Calculated properties

Formula	Method	Remark	Specific resistance [fΩ m²]	Mean electron reflection probability [%]	Landauer conductance per area [×10¹⁵ S/m²]
the Σ65 (740)[001] symmetric tilt grain boundary in fcc Rh	r2SCAN + Landauer transport	this method missed its lab check; may not be converged	0.364	46.1	1.268